r²SCAN+rVV10 run on cubic gold(111)/rhombohedral calcium carbonate (10-11) interface (remark: this method failed a lab check: work of separation) finished: work of separation = 0.440 J/m²